1. triclinic rubidium lead hafnium selenide (Rb₂PbHfSe₄) (space group #1): PET-MAD-S 1.6 (machine-learned potential) K0 37 GPa
2. triclinic gallium gold oxide (Ga₃AuO₆) (space group #2): MACE-MPA-0 (machine-learned potential) K0 137 GPa
3. MnAu2Ag6 (space group P-1): SevenNet-l3i5 (machine-learned potential) K0 102 GPa
4. Ru2BiO6 (space group P-31m): SevenNet-0 (machine-learned potential) K0 102 GPa
5. CaZnSb2 (space group I4/mmm): SG4 K0 47 GPa
6. tetragonal Rb₂NbSeCl₅ (space group #107): PET-MAD-S 1.6 (machine-learned potential) K0 15 GPa
7. Zr2VAu (space group P4/mmm): MACE-MPA-0 (machine-learned potential) K0 93 GPa
8. Mo5Al2C3 (space group R-3m): PET-OMat-S (machine-learned potential) K0 197 GPa
9. monoclinic Co₃PdNi₂ intermetallic (space group #10): PET-OMat-S (machine-learned potential) K0 180 GPa
10. tetragonal Sc₄WMn₅ intermetallic (space group #123): PET-OMat-S (machine-learned potential) K0 76 GPa
11. tetragonal Sc₂AuAl intermetallic (space group #123), on the lattice of Sc2AuIn: DFT-PBEsol K0 71 GPa
12. ScTiRuIn (space group P4mm): PET-MAD-S 1.6 (machine-learned potential) K0 89 GPa
13. cubic rhenium iron cobalt germanide (ReFeCoGe) (space group #216): DFT-r2SCAN K0 247 GPa
14. C18Cl12 (space group C2/c): rVV10 K0 10 GPa
15. trigonal CuAuInSn₂ intermetallic (space group #156): PET-OMat-S (machine-learned potential) K0 45 GPa
16. orthorhombic CoNi₃Cu₄ intermetallic (space group #35): MACE-MPA-0 (machine-learned potential) K0 163 GPa
17. cubic TiTaFeNi intermetallic (space group #216): DFT-r2SCAN (remark: doubtful) K0 179 GPa
18. hexagonal gold rhodium oxide (AuRhO₂) (space group #194): DFT-PBEsol K0 187 GPa
19. monoclinic ordered Al₀.₅Ga₀.₅S (space group #8): SevenNet-l3i5+D3(BJ) (machine-learned potential) K0 41 GPa
20. trigonal lithium scandium lead oxide (LiScPb₂O₆) (space group #162): MACE-MPA-0 (machine-learned potential) K0 123 GPa
21. monoclinic Ga₅AlP₂Sb₄ (space group #5): PET-MAD-S 1.6 (machine-learned potential) K0 57 GPa
22. rhombohedral Mg₃S₂Se (space group #160): DFT-PBEsol K0 54 GPa
23. orthorhombic titanium nickel zinc germanide (TiNi₄Zn₂Ge) (space group #71): DFT-PBEsol K0 173 GPa
24. monoclinic Ti₃N₂O (space group #12): DFT-PBEsol K0 269 GPa
25. SrPtP6 (space group C2/m): PET-OMat-S (machine-learned potential) K0 44 GPa
26. rhombohedral CdGaAsSe (space group #160), on the lattice of CdGaSbSe: DFT-r2SCAN K0 32 GPa
27. tetragonal MnRu₂PdCo₂ intermetallic (space group #99): rVV10 (remark: not the ground state) K0 174 GPa
28. trigonal titanium tantalum aluminum nitride (Ti₃TaAl₂N₂) (space group #164), P-3m1 order with 17% unlike pairs: PET-OMat-S (machine-learned potential) K0 157 GPa
29. trigonal hafnium tin sulfide (HfSn₂S₆) (space group #162): MACE-MPA-0+D3(BJ) (machine-learned potential) K0 48 GPa
30. trigonal rubidium thallium mercury antimonide (RbTlHg₂Sb₂) (space group #164), on the lattice of CsTlHg2Sb2: DFT-r2SCAN K0 22 GPa
31. InAlBAs3 (space group P3m1), P3m1 order with 50% unlike pairs: PET-MAD-S 1.6 (machine-learned potential) K0 73 GPa
32. monoclinic iridium germanide (Ir₅Ge) (space group #12): PET-MAD-S 1.6 (machine-learned potential) K0 264 GPa